DFT results

Q: What does DFT-r2SCAN give for BaCa2GaO4F (space group I4/mcm) (remark: doubtful)?
A: The hole effective mass mh* harmonically averaged over directions is 2.369 m0.

Q: What does M05 give for Ga₆NP₅ (space group P3m1)?
A: The theoretical min. direct gap is 1.082 eV.

Q: What does MACE-MPA-0 (machine-learned potential) give for Sr₂RuAlSe₆ (space group Fm3̄m)?
A: The formation energy is -0.77 eV per atom.

Q: What does DFT-r2SCAN give for RbCrTe2 (space group C2/c)?
A: The V/N is 38.3 Å^3/atom.